Computed values

Q: What does DFT-HSE06 give for B4P2AsSb (R3m)?
A: The theoretical band gap is 0.97 eV.

Q: What does r2SCAN+D3(BJ)-ATM give for LuAlSi2O7 (C2)?
A: The theoretical band gap is 5.59 eV.

Task: estimate the DFT (LDA) result for BaPbSe2 (P63/mmc) (on the lattice of BaCaSe2).
Answer: theoretical band gap 1.14 eV

Q: What does revPBE0+SOC give for Pb3Sn2S3Se2 (R3m) (at 0.5 GPa)?
A: The theoretical band gap is 1.19 eV.

Q: What does r2SCAN+SOC give for Hf4ZrS9Te (P3m1)?
A: The theoretical band gap is 0.00 eV.

Q: What does DFT-HSE06 give for HfV2N (P4/nmm)?
A: The theoretical band gap is 0.00 eV.

Task: estimate the HISS result for BaCuPF (P4/nmm).
Answer: theoretical band gap 0.00 eV

Q: What does rVV10 give for W2MoS5Se (Cm)?
A: The theoretical band gap is 0.88 eV.